First-principles data

## Na2ZnBr4 [Cmmm]
DFT (LDA) results
remark: doubtful: it includes the strain energy of another functional's geometry
E_form: -1.47 eV atom⁻¹

## LaCuCoP2 [I-4m2]
mBEEF results
remark: doubtful: it relaxed to a cell whose proportions differ from the given one's by over 8%
E_form: -0.77 eV atom⁻¹